Within r2SCAN, a Ga atom (bonded to 5 O; 3.67 Å from the defect) at interstitial H (charge -1; as H on metal; nearest metals Zn at 1.6 Å, Ga at 2.0 Å, Zn at 2.2 Å, Zn at 2.8 Å and Ga at 2.9 Å) in amorphous InGaZnO₄ quenched at 3 K/ps (remark: such values missed their lab check; a learned potential made the glass; usually not the lowest form at this charge) is found to have a quadrupole coupling C_Q of ⁷¹Ga of 28.1 MHz and a field-gradient asymmetry η of 0.11.